At the r²SCAN level, TaNbV2N4 (Pmm2, #25) shows a formation energy of -1.3 eV/atom.

According to HISS, Ba2Pt3Ga (Pmm2, #25) (remark: without LO-TO splitting) has a highest zone-center phonon frequency of 223 cm-1.

At the r²SCAN level, SnC (P42/mnm, #136) (uniaxial strain ε = -0.5% along [001]) shows a lattice constant a of 6.156 Å, a lattice constant c of 3.548 Å, a density of 6.458 g/cm³, a mean distance to the nearest neighbour of 2.154 Å, a shortest distance from C to its first shell of neighbours of 2.154 Å and a longest distance from C to its first shell of neighbours of 2.214 Å.

At the GGA-PBEsol level, ZrTa3Ge2 (I4mm) shows a lowest optical phonon at the zone centre (negative if imaginary) of 89.30 cm⁻¹.

At the HSE level, PtSi3C3Sn (Pm, #6) shows a volume of 14 Å³/atom.

At the r²SCAN level, FeCu5Pt2 (I4/mmm) (remark: not the ground state; doubtful: the cell and its end members may not have kept one structure) shows an energy of mixing from Fe3Pt and Cu3Pt in the Pm-3m structure of 24.51 meV/atom.

At the r²SCAN level, Zn6InSn (P-6m2) shows a density of 7.356 g/cm³, a mean distance to the nearest neighbour of 2.762 Å, a lattice constant a of 5.717 Å, a lattice constant c of 4.991 Å and a mean distance from the Zn site to its 12 nearest neighbours of 2.919 Å.

According to r2SCAN+D3(BJ), Bi4SOSe2Cl4 (Cm, #8) has a calculated band gap of 1.7 eV.